DFT results

Sr2PdPtH8 (C2/m) | r²SCAN | density: 5.439 g/cm³ | mean distance to the nearest neighbour: 1.808 Å | lattice constant a: 8.220 Å | lattice constant b: 4.981 Å | lattice constant c: 8.227 Å | β of the conventional cell: 118.5 °
BaTiTa2O8 (P-3m1) | MS0 | mean electron mass: 1.31 m_e
Y2Zr2O7 (C2/m) | r²SCAN | energy of formation: -3.72 eV/atom; vs measured: Y2Zr2O7 (Fm-3m): formation enthalpy -985.18 kcal/mol (298 K)
MgCdIn4O8 (F-43m) | GGA-PBEsol | shear modulus (Hill average): 51.08 GPa | Young's modulus (Hill average): 136.7 GPa | elastic constant C11: 188.6 GPa | elastic constant C12: 116.4 GPa | elastic constant C44: 64.45 GPa
MoS3 (Imma), -2% biaxial strain in the (001) plane | GGA-PBEsol (remark: without LO-TO splitting) | top optical phonon: 470 cm-1
WHfMoO6 (P1) | HSE (remark: not the ground state) | largest spin moment on one atom: 0.967 μB
ZrRh2Li (P4/mmm) | r²SCAN | lattice constant a: 4.164 Å | lattice constant c: 3.449 Å | density: 8.441 g/cm³ | mean distance to the nearest neighbour: 2.703 Å | shortest distance from Zr to its first shell of neighbours: 2.703 Å | longest distance from Zr to its first shell of neighbours: 2.944 Å
Zr2In2N (R-3m) | r²SCAN | energy of formation: -0.97 eV/atom
Sr3SSe2 (P-3m1) | GGA-PBEsol | hole mass (harmonic mean over directions): 0.464 m_e | shear modulus (Hill average): 30.87 GPa | Young's modulus (Hill average): 76.22 GPa | elastic constant C11: 86.56 GPa | elastic constant C12: 24.49 GPa
Cu2ZrSeS2 (Cm) | HSE | calculated band gap: 1.37 eV
Pb3CdTe4 (P4/mmm) | PET-MAD-S 1.6 (machine-learned potential) | lowest optical phonon at the zone centre (negative if imaginary): -44.03 cm⁻¹
CsBiN (C2/m) | GGA-PBEsol | density of states within about 0.4 eV of the Fermi level: 0.623 states/eV per atom
WVSiN (Pmm2) | r²SCAN (remark: doubtful) | phonon-limited resistivity at 300 K: 58.4 μΩ cm
Cd2Zn2S3Te (P3m1) | r²SCAN | density: 4.901 g/cm³ | mean distance to the nearest neighbour: 2.458 Å | lattice constant a: 4.073 Å | lattice constant c: 13.66 Å | mean distance from the Cd site to its 4 nearest neighbours: 2.606 Å
La2Ni3P4 (P-4m2) | GGA-PBEsol | lowest optical phonon at the zone centre (negative if imaginary): 82.67 cm⁻¹ | resistivity from phonons at 300 K (in the basal plane): 35.23 μΩ cm | resistivity from phonons at 300 K (along c): 53.75 μΩ cm | electron-phonon coupling constant λ: 0.354 | electrons' mean free path at 300 K: 6.101 nm
BaBe2PAs (I4mm) | r²SCAN | energy of formation: -0.81 eV/atom